DFT results

Q: What does r2SCAN+D3(BJ) give for GaBNSb in P-6m2?
A: The cell volume per atom is 19.0 Å3/atom.